First-principles data

Calculations on cubic perovskite strontium ferrate(IV) with HSE06 yield a cell volume per atom of 11.3 Å³ per atom.